Simulation summary

Q: What does r2SCAN give for an In atom (bonded to 6 O; 2.50 Å from the defect) at interstitial H (charge -1; as a hydroxyl; nearest metals In at 2.5 Å, In at 2.5 Å, In at 2.7 Å, Zn at 2.8 Å and In at 2.9 Å) in amorphous ternary oxide containing indium and zinc in a mole ratio of 1 to 1 (remark: not checked against measurements; a learned potential made the glass; it may ionize in a larger cell; metals trap two of the electrons, and in HSE06 such forms are almost never as stable as charge +1; without the cell's charged background, about 0.2 eV higher per unit of positive charge; with the core hole its sign may differ)?
A: The initial-state In 1s binding-energy shift (relative to its element's mean in the defect-free film) is -0.01 eV and the initial-state In 1s binding-energy shift (relative to the same atom without the defect) is -0.11 eV.

Q: What does r2SCAN+rVV10 give for the reaction N-H* + TaCl5 → N-TaCl4* + HCl (first ligand exchange) on NH2/NH-terminated β-Si3N4(0001) (6.0 NH2 nm⁻², 6.0 NH nm⁻²) (1.50 nm² cell) (remark: not checked against measurements)?
A: The adsorption energy before reaction (negative if bound) is -1.56 eV.

Task: estimate the HSE06 result for interstitial Ru (Ru(i)) in GaN (charge +1, spin 1/2, about Cs symmetry, nucleus: N with 4 Ga at 1.92 to 2.03 Å and 1 Ru at 2.50 Å, 2.5 Å from the atom with the most spin) (remark: this charge is never the stable one).
Answer: principal ¹⁴N hyperfine value (smallest in size) 55.0 MHz, principal ¹⁴N hyperfine value (middle in size) 55.4 MHz, principal ¹⁴N hyperfine value (largest in size) 72.0 MHz and core-polarization part of the isotropic ¹⁴N hyperfine coupling -4.88 MHz

Q: What does r2SCAN-D4/SMD//B3LYP-D4 give for Si-Si bond oxidation by H2SO5 in water (silicon cluster model Si(SiH3)2F-SiH3) (3 further explicit waters, etchant at 1 mol/L, its parts already together, multistep oxidation) (remark: this method missed its lab check)?
A: The Gibbs energy of the reactant complex relative to the separated reactants (25 °C) is 29.2 kJ/mol, the Gibbs energy of the intermediate relative to the separated reactants (adduct, 25 °C) is 82.9 kJ/mol, the Gibbs energy of the second transition state relative to the separated reactants (Si-O forms, Si-Si breaks, O-O breaks and H transfer, 25 °C) is 75.7 kJ/mol and the Gibbs energy of the product complex relative to the separated reactants (25 °C) is -477.9 kJ/mol.

Q: What does RPBE give for Sn_Ru at the Σ3 (111)[1-10] STGB in CsCl-type RuAl (one solute atom per 0.62 nm²) (remark: not checked against measurements)?
A: The segregation energy from a substitutional site in bulk RuAl (negative if bound) (most stable site) is -0.11 eV.

Task: estimate the r2SCAN+rVV10 result for the band of the umbrella of CH3 bonded to N (mixed with the antisymmetric deformation of CH3 bonded to N; 3 modes per cell) at the reacting site before the step NMe2* + H* → HNMe2 (earlier: HNMe2 dissociates at a bond to H) on bare (111)-oriented Ir (1.0 nm² cell) (remark: not checked against measurements).
Answer: infrared intensity (per cell, field normal to the surface) 1.6 km/mol

Q: What does r2SCAN on r2SCAN+rVV10 geometries give for a C atom (bonded to H and 2 C; one of 5 alike) of intact adsorbed aniline on monoclinic HfO2(001) hydroxylated to 7.6 bridged OH groups/nm² (coverage 0.95 per nm²)?
A: The Bader charge of C (ground state) is 0.02 e, the Bader charge of C (with the core hole, counting its charge) is -1.25 e, the adsorbate's gain of Bader electrons with the core hole (which overstates the charge transfer) is 0.10 and the range of the initial-state C 1s shifts over the like atoms (highest less lowest) is 0.18 eV.

Task: estimate the DD-r2SCAN result for the N-N pair (N(O)–N(O)) in cuprite Cu2O (in its lowest form at each charge) (remark: the spin is unsure; the supercell may bias an open shell's anisotropy; not checked against measurements).
Answer: slope of the formation energy with tensile biaxial strain in the (001) plane (charge 0, minimum over orientations) -15 meV/%, slope of the formation energy with tensile biaxial strain in the (001) plane (charge 0, maximum over orientations) 41 meV/%, slope of the formation energy with tensile strain under uniaxial stress along [110] (charge 0, minimum over orientations) -8 meV/% and slope of the formation energy with tensile strain under uniaxial stress along [110] (charge 0, maximum over orientations) 12 meV/%

Q: What does LAK on r2SCAN geometries give for a Ga atom (bonded to 5 O; 3.90 Å from the defect) at an O vacancy (charge 0; the missing O was bonded to 3 In; nearest metals In at 1.7 Å, In at 2.0 Å, In at 2.2 Å, In at 3.2 Å and In at 3.3 Å) in amorphous ternary oxide containing indium and gallium in a mole ratio of 2 to 1 (remark: such values missed their lab check; a learned potential made the glass)?
A: The quadrupole coupling C_Q of ⁷¹Ga is -8.1 MHz.

Task: estimate the r2SCAN with HSE06 band edges result for interstitial Mn in alpha-AlF3 (R-3c) (in the growth that favours it most, with chemical potentials relative to the elements of 0 eV for Mn) (remark: a lower state may be missing; the guest may have taken a host atom's site; not checked against measurements).
Answer: formation energy with Fermi level at valence band top (charge -1) 15.28 eV

Q: What does PBEsol on HSE06 geometries give for the Si-Zn pair (Si(Al)–Zn(Al)) in corundum (Al2O3) (charge +1, spin 1/2, about C1 symmetry, nucleus: Si with 6 O at 1.73 to 1.88 Å, part of the defect, 3.23 Å from the atom with the most spin)?
A: The net spin on the atom (in its Voronoi cell) is 0.000 electrons.

Q: What does ωB97X-D3(BJ) give for the transition state for the gas-phase silylation reaction SiBr4 + Si2Cl6 → SiBr3SiCl3 + SiBrCl3 (singlet path)?
A: The magnitude of the imaginary frequency is 176 cm-1 and the total Hirshfeld charge on the first reactant's atoms is 0.33 e.

Q: What does r2SCAN give for an O vacancy near the interface of ZrO2/SiO2 on Si(001) (1.8 Å into the amorphous ZrO2 from interface 3, the second interface of SiO2 with ZrO2, at a site bonded to 3 Zr, Fermi level at the VBM of Si, against O2 molecules) (remark: one site in one model; a lower structure may be missing; not checked against measurements)?
A: The formation energy (charge +2) is 4.98 eV.

Q: What does HSE06 on r2SCAN+rVV10 geometries give for m-Hf0.5Zr0.5O2 (space group P21/c) with uncompensated oxygen vacancies at 1.56% of oxygen sites (clamped to the polar phase's (111) plane at +2% biaxial strain, in its own lowest orientation, one quasi-random Hf16Zr16O63 cell) (remark: not checked against measurements)?
A: The highest filled level relative to the polar Pca21 film's (aligned at the anions) is 0.00 eV and the lowest empty level relative to the polar Pca21 film's (aligned at the anions) is 0.08 eV.

Q: What does harmonic transition-state theory on rev-vdW-DF2 give for the reaction Rh(acac)(CO)2* → Rh(CH3C(O)CHC(CH2)O)(CO)2* + H* on Rh(100) (acac: acetylacetonate) (remark: this method missed its lab check on barriers)?
A: The log10 of the forward rate constant in s⁻¹ (200 °C) is 9.2, the log10 of the forward rate constant in s⁻¹ (300 °C) is 9.9, the log10 of the forward rate constant in s⁻¹ (400 °C) is 10.5, the log10 of the backward rate constant in s⁻¹ (300 °C, per site at unit coverages) is 7.6 and the log10 of the reaction probability per collision from the gas (300 °C) is 0.0.

Task: estimate the DD-PBE0 result for the O-site F dopant in amorphous InGaZnO (In/Ga/Zn = 2/1/3) (at an O site originally bonded to Zn at 1.94 Å, Zn at 1.97 Å, In at 2.12 Å, In at 2.27 Å) (remark: a learned potential made the glass; not checked against measurements; one site in one model).
Answer: Fermi level, counted upwards from the conduction band minimum, at which the ion takes two electrons and parts into a neutral O vacancy and a distant ion (charge +1) 0.20 eV

Q: What does HSE06 on r2SCAN geometries give for an In atom (bonded to 5 O; to 6 O without the defect; 2.62 Å from the defect) at an O vacancy holding one H (charge -1; as H on metal; the missing O was bonded to 3 In and 1 Ga; nearest metals Ga at 1.9 Å, In at 2.4 Å, In at 2.6 Å, In at 2.7 Å and In at 3.1 Å) in amorphous ternary oxide containing indium and gallium in a mole ratio of 1 to 1 (remark: such values missed their lab check, which had only other elements; a learned potential made the glass; it may ionize in a larger cell; metals trap two of the electrons, and in HSE06 such forms are almost never as stable as charge +1; includes a lasting rearrangement of the glass)?
A: The quadrupole coupling C_Q of ¹¹⁵In is 234 MHz.

Task: estimate the one-shot HSE06 on r2SCAN+rVV10 orbitals and geometries result for a freestanding Hf0.5Zr0.5O2 membrane with (001) faces and 6 cation layers, derived from the polar oIII polymorph (Pca2_1) (polar axis c, Hf and Zr in alternate planes, 1×2 cell, with 2 × (OH⁻ added on the positive face and H⁺ added on the negative face), doped with 1 Ce for Hf per 53 Å² cell, dopants in the outermost cation layer at the polarization's negative face) (remark: not checked against measurements; sensitive to the arrangement of H; the k-mesh can miss a band edge).
Answer: ionisation energy (polarization's positive face) 7.49 eV, ionisation energy (polarization's negative face) 7.06 eV, electron affinity (polarization's positive face) 2.85 eV, electron affinity (polarization's negative face) 2.42 eV and calculated band gap (counting any surface states) 4.64 eV

Task: estimate the PBEsol result for an ordered substitutional alloy with C occupying 1/8 of the N sites in TiN (Fm-3m) (neutral Ti8N7C cell of symmetry Fm-3m, in tension along [100], other stresses relaxed).
Answer: true tensile stress (at 1% tensile strain) 5.59 GPa, true tensile stress (at 2.5% tensile strain) 12.8 GPa, true tensile stress (at 5% tensile strain) 21.7 GPa, true tensile stress (at 7.5% tensile strain) 28.0 GPa, true tensile stress (at 10% tensile strain) 31.6 GPa and true tensile stress (at 12.5% tensile strain) 33.0 GPa

Q: What does HISS give for interstitial H in amorphous Sn-Zn oxide (Sn:Zn = 1:1) (Fermi level at the conduction band minimum, against ½H2) (remark: a learned potential made the glass; not checked against measurements; some of its traps are shallow in r2SCAN, and may ionise in a larger cell)?
A: The standard deviation over sites of the formation energy (charge -1) is 0.55 eV.

Q: What does r2SCAN on r2SCAN+rVV10 geometries give for an O atom (bonded to C) of intact adsorbed tricarbonyl(1,3-cyclohexadiene)ruthenium on adsorbate-free W (110) facet (coverage 0.88 per nm²) (remark: partly dissociated, with a bond stretched by over 18%; a charge-transfer final state, so the main line may lie higher)?
A: The Bader charge of O (with the core hole, counting its charge) is -0.73 e and the adsorbate's gain of Bader electrons with the core hole (which overstates the charge transfer) is 0.90.

Task: estimate the HSE06 on r2SCAN geometries result for an O vacancy (charge +1; the missing O was bonded to 3 Ga; nearest metals Ga at 1.9 Å, Ga at 2.0 Å, Ga at 2.4 Å, Ga at 2.9 Å and In at 3.7 Å) in amorphous ternary oxide containing indium and gallium in a mole ratio of 1 to 5 (remark: not checked against measurements; a learned potential made the glass; this form is never the stable one in HSE06).
Answer: standard deviation of the whole ESR pattern from In, Ga and H hyperfine splittings 56.5 mT, standard deviation of the whole ESR pattern from In, Ga and H hyperfine splittings (without the nucleus that adds most) 25.4 mT and participation ratio of the spin (as a share of a cell of about 180 atoms) 0.041

Task: estimate the ωB97X-D3(BJ) result for the gas-phase abstraction from the niobium complex Nb(N(CH3)2)5 by H, yielding Nb(CH3NCH2)(N(CH3)2)4 and H2.
Answer: activation entropy at 298 K and 1 bar (from separated reactants, doublet path) -87.8 J/(mol K) and zero-point contribution to the activation enthalpy (from separated reactants, doublet path) -5.7 kJ/mol

Q: What does harmonic transition-state theory on rev-vdW-DF2 give for the reaction SiHCl3* → SiHCl2* + Cl* on Ni/Si-terminated NiSi(111) precovered with 2.6 PF3 per nm² (1.16 nm² cell) (remark: this method missed its lab check on clean surfaces' barriers; the layer rearranges into a higher form than its reference, and a lower one may exist; the saddle is mainly another motion than the bond's breaking)?
A: The log10 of the forward rate constant in s⁻¹ (200 °C) is 5.0, the log10 of the forward rate constant in s⁻¹ (300 °C) is 6.2, the log10 of the forward rate constant in s⁻¹ (400 °C) is 7.0, the log10 of the backward rate constant in s⁻¹ (300 °C, per site at unit coverages) is -4.8 and the log10 of the reaction probability per collision from the gas (300 °C, if the layer doesn't block it) is -7.0.